Simulation summary

According to HSE, zirconium substituting for gallium (Zr_Ga) in zinc-blende GaP (charge -1, spin 1, about Td symmetry, nucleus: Zr with 4 P at 2.51 to 2.52 Å, part of the defect and with the most spin) (remark: hardly checked against measurements for such a metal; much of the isotropic part may be the PAW potential's error; the isotropic part is numerically unsure by about 3 MHz; the orbital term is left out, and may be large; the isotropic part lacks core polarization) has a smallest-magnitude principal value of the ⁹¹Zr hyperfine tensor of 44.1 MHz, a ⁹¹Zr hyperfine interaction tensor eigenvalue of second-largest magnitude of 44.1 MHz and a largest-magnitude principal value of the ⁹¹Zr hyperfine tensor of 44.1 MHz.

According to HSE, N on As's site next to a vacancy of As in zinc-blende GaAs (F-43m) (net spin 0 μB at charge +1 and 1 μB at charge 0) (remark: one charge is never the lowest (negative U); such barriers missed their lab check, and real ones can be far lower) has an electron capture barrier from Marcus theory (initial charge state +1) of 0.00 eV, a ΔEb for hole capture, q = 0 (classical, from potential energy curves along the configuration coordinate) of 0.10 eV and an Eb (Marcus), hole capture, q = 0 of 0.05 eV.

At the RPBE//r²SCAN+rVV10 level, the etch step (*O)2Si(OH)2 + HCl(g) + H2O(g) → (*O)2SiCl(OH) + H2O(g) + H2O(g) (HCl replacing OH, with H2O as the proton's relay) on OH-terminated α-quartz SiO2(0001) (9.7 geminal silanols/nm²) (cell area 1.44 nm²) (remark: not checked against measurements) shows an energy of the separated products relative to the separated reactants of 0.48 eV, a reaction energy before product desorption, relative to the separated reactants of 0.38 eV and a total desorption energy of both volatile products of 0.10 eV.

According to r²SCAN + transition-state theory with a kT/h prefactor, a regular Si-N bond near the Si3N4/Si(001) interface (0.5 Å into the Si from interface 1, total charge 0, reaction: among the atoms of Si-N + HF, a step that breaks F-H and forms Si-F and N-H) (remark: one path at one site in one model; a more direct path may be much lower; not checked against measurements) has a log10 of the zero-point-energy-corrected forward reaction frequency in Hz (s⁻¹) at 125 °C of 6.4, a log10 of the zero-point-energy-corrected forward reaction frequency in Hz (s⁻¹) at 400 °C of 9.3, a log10 of the ZPE-corrected reverse rate constant in s⁻¹ at 125 °C of 5.3 and a log10 of the ZPE-corrected reverse rate constant in s⁻¹ at 400 °C of 8.6.

At the r²SCAN level, an O atom (bonded to 3 Ga; 3.18 Å from the defect) at interstitial H (charge -1; as H on metal; nearest metals Ga at 1.5 Å, Ga at 2.5 Å, Ga at 2.8 Å, Ga at 3.2 Å and Ga at 3.4 Å) in Ga2O3 in the amorphous state (remark: such values missed their lab check; a learned potential made the glass; usually not the lowest form at this charge) shows a C_Q(¹⁷O) of 5.09 MHz and an electric-field-gradient (EFG) asymmetry η of 0.59.

At the r²SCAN+rVV10 level, near-interface V_O, SiO2 on Si-strained Si0.75Ge0.25(110) (0.1 Å into the Si0.75Ge0.25 from interface 1, total charge 0, reaction: Si-Si + H2 → Si-H + H-Si) (remark: one path at one site in one model; not checked against measurements) shows an Ea (forward) of 2.21 eV, a reverse reaction barrier of 2.41 eV and a ΔE_rxn of -0.19 eV.

According to RPBE on rescaled r²SCAN geometries, a freestanding 0.87-nm-diameter nanowire oriented along the [111] direction of OsSi (Pm-3m) (24-atom Os12Si12 repeat unit, axial transport at 300 K) (remark: not checked against measurements) has a conductance in the ballistic limit (Fermi energy shifted by -0.2 eV) of 8.70 G₀, a conductance in the ballistic limit (Fermi energy shifted by -0.1 eV) of 8.53 G₀, a conductance in the ballistic limit (Fermi energy shifted by +0.1 eV) of 4.88 G₀ and a conductance in the ballistic limit (Fermi energy shifted by +0.2 eV) of 4.33 G₀.

According to r²SCAN+rVV10, a polar Pca2_1 Hf0.5Zr0.5O2(001) slab between the (110) faces of two vanadium electrodes shorted together (8 cation planes thick, ordered alloy, bcc V strained to fit the film, abrupt single-domain model, polarization counted from cubic fluorite, polarized from bottom to top, with one O moved from the film's outermost layer into the electrode at the bottom interface, one per 79 Å², neutral cell) (remark: not checked against measurements) has a distance from the removed atom's site to the nearest zirconium after ionic relaxation of 2.12 Å, a distance from the removed atom's site to the nearest vanadium after ionic relaxation of 1.87 Å, a distance from the removed atom's site to the nearest oxygen after ionic relaxation of 2.37 Å, a distance from the removed atom's site to the nearest hafnium after ionic relaxation of 2.58 Å and an equilibrium distance from the moved O to the nearest V of 1.89 Å.

At the r²SCAN level, silicon substituting for aluminum (Si_Al) in theta-Al2O3 (Al site with 4 O ligands, mean bond length 1.77 Å, net spin moment 1 μB when the charge is 0 and 0 μB when it is -1) (remark: one charge is never the lowest (negative U)) shows an offset ΔQ of the potential energy curve minima for charge states 0 and -1 of 1.66 amu^½ Å and a largest shift in atomic position between the relaxed 0 and -1 charge states of 0.15 Å.

According to transition-state theory on r²SCAN+rVV10, the reaction O-H* + O-GaEt2* → (O)2GaEt* + C2H6 (later ligand exchange; following O-H* + GaEt3 → O-GaEt2* + C2H6; the grafted Ga is bonded to one O and one OH of the surface) on hydroxylated rutile SnO2(110) with 4.7 terminal OH and 4.7 bridging OH per nm² (surface supercell of 1.29 nm²) (remark: this method missed its lab check on barriers; a lower path may exist; other bonds change too; sensitive to the slab's thickness) has a decadic logarithm of the kinetic constant for passing over the barrier, k in s⁻¹, at 100 °C of -2.9, a decadic logarithm of the kinetic constant for passing over the barrier, k in s⁻¹, at 200 °C of 0.3, a decadic logarithm of the kinetic constant for passing over the barrier, k in s⁻¹, at 300 °C of 2.3 and a decadic logarithm of the kinetic constant for passing over the barrier, k in s⁻¹, at 400 °C of 3.8.

According to r²SCAN, a Zn atom (with a share of the trapped electrons; neighbours O at 1.99, 2.02 and 2.03 Å; nearest metal Zn at 2.61 Å; 1.51 Å from the defect) at an O vacancy (charge 0; the missing O was bonded to 4 Zn; nearest metals Zn at 1.5 Å, Zn at 1.6 Å, Zn at 1.9 Å, Zn at 2.2 Å and Zn at 3.1 Å) in amorphous GaZnO_x (Ga/Zn = 1/2) (remark: a learned potential made the glass) has a sphere-projected s population difference for the same atom (defective minus defect-free) of 0.05.

According to detailed balance with unit sticking on rev-vdW-DF2, Al(Me-amd)(C2H5)2 adsorbed on Al/Cu-terminated θ-CuAl2(101) (Me-amd: N,N'-dimethylacetamidinate) (remark: this method missed its lab check on binding energies) has a log10 of the desorption rate constant in s⁻¹ at 200 °C of 5.0, a log10 of the desorption rate constant in s⁻¹ at 300 °C of 7.6 and a log10 of the desorption rate constant in s⁻¹ at 400 °C of 9.4.

According to ωB97M-V/SMD//B3LYP-D4, the intermediate in the aqueous cleavage of the Ge-Si bond of GeH3-SiH3 (a cluster model of SiGe) by NH2O⁻ (3 further explicit waters, etchant at 1 mol/L, direct path with no adduct; at this point: with the bond broken and a new group on the center) has an IAO partial charge of the central Ge of 0.82 e, a charge of the departing Si atom in the intrinsic atomic orbital basis of -0.32 e and a new-bond Ge–O Wiberg index of 0.68.

According to PBEsol on r²SCAN geometries, germanium substituting for niobium (Ge_Nb) in Nb4N3 (I4/mmm) (energetically preferred site among the inequivalent ones) (remark: not checked against measurements) has a heat of solution of germanium (references: bulk Ge and bulk Nb) of 3.12 eV.

At the harmonic transition-state theory on rev-vdW-DF2 level, the reaction Ni(CH2CHCH2)(Cp)* → Ni(cyclo[CCHCHCHCH])(CH2CHCH2)* + H* on Al-terminated Ni2Al3(10-11) (remark: this method missed its lab check on barriers; an adsorbate's ring lies on the surface, and has nearly left its metal; the path may rise further; only an estimate, as no saddle converged) shows a log10 of the reverse rate coefficient in s⁻¹ per surface site at 300 °C, for unit coverages of the reacting species of -11.2.

According to r²SCAN+rVV10, an O atom (in CHO2; bonded to C, and to La of the surface; accepting an H bond from O) of the adsorbed product of the step OH* + HCOOH → O2CH* + H2O on hydroxylated hexagonal La2O3(0001), with 10.0 OH per nm² (coverage 0.83 per nm²) (remark: one of several forms of this termination; the surface is metastable, as it has a lower form; the product may have lower forms) has an interatomic distance between bonded O and C atoms of 1.24 Å, an interatomic distance of the O-La bond (adsorbate to substrate) of 2.76 Å, a length of the hydrogen bond accepted from oxygen, measured between H and the acceptor of 2.13 Å and a height above the topmost non-hydrogen atom of the adsorbate-free surface of 1.0 Å.

At the r²SCAN+rVV10 level, a Pca2_1 Hf0.5Zr0.5O2(111) ferroelectric capacitor with Rh(111) electrodes under short-circuit boundary conditions (6 cation planes thick, ordered alloy, fcc Rh strained to fit the film, abrupt single-domain model, polarization counted from cubic fluorite, with 1/2 O added for each outermost cation at its top interface, polarized away from the top interface, planes counted from the interface that the polarization points away from) (remark: not checked against measurements) shows an out-of-plane polar cation–anion displacement in cation layer 1 of 0.15 Å, an out-of-plane polar cation–anion displacement in cation layer 2 of 0.14 Å, an out-of-plane polar cation–anion displacement in cation layer 3 of 0.15 Å, an out-of-plane polar cation–anion displacement in cation layer 4 of 0.15 Å, an out-of-plane polar cation–anion displacement in cation layer 5 of 0.15 Å and an out-of-plane polar cation–anion displacement in cation layer 6 of 0.20 Å.

At the LDA level, Mg- and Nb-codoped o-HfO2 (Pca2₁), Mg at 6.25% and Nb at 12.5% of the cation sublattice (cell and ions relaxed to zero stress, single Hf26Nb4Mg2O64 SQS cell, single-domain state, 1 along the long axis, 3 along P measured from the fluorite phase) (remark: not checked against measurements) shows a second-order elastic constant C11 of 396 GPa, a second-order elastic constant C22 of 396 GPa, a second-order elastic constant C33 of 386 GPa, a second-order elastic constant C23 of 131 GPa, a second-order elastic constant C13 of 119 GPa and a second-order elastic constant C12 of 156 GPa.

According to HSE06 on r²SCAN geometries, an O atom (bonded to 2 In and 1 Zn; 3.57 Å from the defect) at an O vacancy holding one H (charge +1; as H on metal; the missing O was bonded to 1 In and 2 Ga; nearest metals Ga at 1.9 Å, Ga at 2.2 Å, In at 2.8 Å, In at 3.4 Å and In at 3.5 Å) in amorphous mixed oxide of indium, gallium and zinc in the atomic proportions 3:1:1 (remark: such values missed their lab check; a learned potential made the glass) has a C_Q(¹⁷O) of 5.66 MHz.

At the LDA level, SrZrO3 perovskite with 1 Zn on Zr sites and 1 oxygen vacancy per 8 f.u. (lowest-energy config. found, stress = 0, SG P1, pseudocubic a ≤ b ≤ c) (remark: not checked against measurements) shows an a of 4.039 Å, a length of lattice vector b of 4.041 Å, a unit-cell dimension c of 4.047 Å, a volume per formula unit of 66.03 Å^3, a mean octahedron–anion–octahedron bond angle of 154.8 degrees and a maximum lattice angle deviation from 90° of 0.4 degrees.

At the r²SCAN with HSE06 band edges level, tellurium substituting for arsenic (Te_As) in Al8SbAs7 (F-43m) (ordered alloy, 24g, 4 Al first neighbours averaging 2.47 Å, optimal growth conditions for this defect, elemental-referenced chemical potentials -0.92 eV for Te and -1.22 eV for As) (remark: not checked against measurements) shows a formation energy (charge +1, Fermi level at VBM) of -0.77 eV and a defect formation energy at mid-gap of 0.05 eV.

According to harmonic transition-state theory on RPBE//rev-vdW-DF2, the reaction Rh(Me-amd)(CO)2* → Rh(Me-amd)(CO)* + CO* on Rh(111) precovered with 23.5 B per nm² (1.57 nm² cell, Me-amd: N,N'-dimethylacetamidinate) (remark: the layer has a lower arrangement that the search missed; the surface itself rearranges; the search may have missed a lower arrangement of the layer; may be too fast, as any rise to the separated fragments isn't counted) has a reactive sticking coefficient at 300 °C (log10) of -17.3.

At the RPBE level, N at the coincidence interface of Cu(111) with N-terminated wurtzite AlN(000-1) (one impurity atom per 0.72 nm², near-coincidence match of 13:9 surface cells, in-plane rotation 13.9°, misfit accommodated by straining AlN -2.2% and -2.2%) (remark: the same calculation in r2SCAN missed its lab check; an idealized interface, with no sites tried inside the AlN; the cell's two interfaces act on each other across the thin layer; the fracture surfaces are metastable; the conductor would break within itself first; includes a transfer of charge that parted faces wouldn't have) shows a solute-induced change in the work of separation per solute atom in the Rice-Wang model, solute on the AlN side after fracture (negative = embrittling) of -2.40 eV.

According to PBEsol ΔSCF on r²SCAN+rVV10 geometries, a surface Ga atom (bonded to 3 O, and to N of the adsorbate; 1.1 Å below the adsorbate-free surface's top heavy atom) beside the adsorbed product of the step Hf(NMe2)3* → Hf(NMe2)2* + NMe2* (earlier: Hf(NMe2)4 dissociates at its bond to NMe2) on clean amorphous InGaZnO4 (at a coverage of 0.86/nm²) (remark: its lab check passed, but had no case like this; one small patch, and a learned potential made the glass; its calibration, in a metal, may not carry over; the product may have lower forms) has a Ga 2p3/2 binding energy (referenced to the vacuum level of the adsorbate-free surface, calibrated to one measured line) of 1122.80 eV.

At the collision-limit rate theory on ωB97M-V//ωB97X-D3(BJ) level, the gas-phase ligand-exchange reaction Ga(C2H5)2F + Zn(C2H5)2 → Ga(C2H5)3 + Zn(C2H5)F (remark: not checked against measurements; no saddle was found, and the real rate may be far lower) shows a log₁₀ of an upper limit to the reaction efficiency per collision at 100 °C in the high-pressure limit of -2.4, a log₁₀ of an upper limit to the reaction efficiency per collision at 200 °C in the high-pressure limit of -2.0, a log₁₀ of an upper limit to the reaction efficiency per collision at 300 °C in the high-pressure limit of -1.8 and a log₁₀ of an upper limit to the reaction efficiency per collision at 400 °C in the high-pressure limit of -1.6.

According to r²SCAN+rVV10, SiH2I2 adsorbed on monolayer WS2 (freestanding) (adsorbed as the whole molecule, 0.72 per square nanometre) has a shortest adsorbate-surface I(ads)···S(surf) contact (non-bonded) of 3.92 Å, a largest adsorption-induced change in Si-H bond length of 0.003 Å and a largest adsorption-induced change in I-Si bond length of 0.002 Å.

According to DD-PBE0 + transition-state theory with r²SCAN prefactors, one H substituting for O in amorphous In-Sn-Zn oxide (In:Sn:Zn = 3:1:2) (average over sites) (remark: a learned potential made the glass; not checked against measurements; only 6 of 12 sites gave a value; in r2SCAN it would probably ionise first at some sites) has an order of magnitude (log10) of the per-second rate of the lowest-barrier H hop among the metals at 100 °C, charge state +1 of -4.2, an order of magnitude (log10) of the per-second rate of the lowest-barrier H hop among the metals at 250 °C, charge state +1 of 0.8 and an order of magnitude (log10) of the per-second rate of the lowest-barrier H hop among the metals at 400 °C, charge state +1 of 3.5.

At the r²SCAN ΔSCF on r²SCAN+rVV10 geometries level, a Si atom (in C6H16NSi; bonded to 2 H and N, and to O of the surface) of reacted SiH3(NiPr2) (split into C6H16NSi (on O) and H (on Zn)) on hydroxylated wurtzite ZnO(0001) (5.6 bridging OH/nm²) (at a coverage of 0.92/nm²) (remark: its lab check passed, but had no case like this; the slab has an unscreened polarization field; the slab's own field lowers the top's lines by roughly 0.2 eV against the substrate's; other products may be lower) shows a Si 2p3/2 binding energy (referenced to the vacuum level of the adsorbate-free surface, calibrated to one measured line) of 104.33 eV.

According to HSE, near-interface Ga_Si in an a-SiO2/a-InGaZnO4 stack (within a-SiO2, 5.7 Å beyond interface 2, first shell of 4 O) (remark: one site in one model; this method missed its lab check) has a 17O isotropic hyperfine interaction at the main spin-bearing atom, charge state 0 of -56.5 MHz.

According to rev-vdW-DF2, O diffusion into the Si-terminated hexagonal MoSi2(10-11) surface (5.6 O/nm² (4/cell), weakest-bound adatom, surface → subsurface (≤ 2.15 Å deep), most stable site of each, rest on the surface) (remark: not checked against measurements; the saddle leads to a state with a displaced host atom) has an overall activation barrier Ea (not ZPE-corrected) of 2.03 eV.

At the harmonic transition-state theory on RPBE//rev-vdW-DF2 level, the surface reaction CoH(PF3)4(ads) → Co(PF3)4(ads) + H(ads) on Co/Si-terminated CoSi(100) initially covered with CH3 at 5.1 per nm² (A = 1.56 nm²) (remark: it may split as it lands; the barrier may be too high, as the path starts above the reactants' lowest state; may be too fast, as any rise to the separated fragments isn't counted; the reactant is unbound in this method, so this means little) shows a log10(kf/s⁻¹) at 200 °C of -6.0, a log10(kf/s⁻¹) at 300 °C of -2.8 and a log10(kf/s⁻¹) at 400 °C of -0.6.

According to r²SCAN ΔSCF on r²SCAN+rVV10 geometries, an F atom (in F5W; bonded to W; accepting an H bond from O; one of 5 alike) of the adsorbed product of the step O-H* + WF6 → O-WF5* + HF on Si0.5Ge0.5(100), with OH on each dimer's Si and H on its Ge, on alternate sides of the row (coverage 0.82 per nm²) (remark: not checked against measurements; one random arrangement of the alloy; the product may have lower forms; less sure, as electrons probably drifted into a level that the hole pulls down) has a F 1s BE shift (reference: F attached to W in WF6 vapor) of -3.53 eV and an electronic relaxation part of the fluorine 1s XPS shift, referenced to F attached to W in WF6 vapour of -2.14 eV.